DFT results

Compound & Space group & Functional & Mean atomic volume [Å³ per atom] \\
\hline
Ba2Ag2S2Se & C2/m & N12 & 28.0 \\